Computed values

ordered Ga₀.₂₅Al₀.₇₅N [P3m1] (+0.75% uniaxial strain parallel to [0001]) was studied in HSE06+BSE, where its n at 589 nm including e–h interaction equals 2.234.
Within HSE06+BSE, SrSc2O4 [Ama2] is found to have a n at 589 nm including e–h interaction of 1.952.
Within HSE06+BSE, Ba₂H₂O₂ClBr [P3m1] is found to have a n at 589 nm including e–h interaction of 1.850.
Within HSE06+BSE, RbBeCl₃ [Cmc2₁] (+2.4% uniaxial strain parallel to [001]) is found to have a n at 589 nm including e–h interaction of 1.752.
Within HSE06+BSE, rhombohedral Al4C3 [R-3m] is found to have a n at 589 nm including e–h interaction of 2.875. Experimentally, it has a refractive index of 2.7 (at 589 nm, single value).
Mg₆SO₃Se₂ [P1] (at 6 gigapascals) was studied in G0W0+BSE, where its n at 589 nm including e–h interaction equals 2.139.
Within HSE06+BSE, SrO [P6₃/mmc] (at the lattice parameters of BaO) is found to have a n at 589 nm including e–h interaction of 2.082. In experiments on unstrained SrO (Fm-3m), the refractive index is 1.87 (average index).
Sr4SnSi2GeO12 [P1] was studied in G0W0+BSE, where its n at 589 nm including e–h interaction equals 1.748.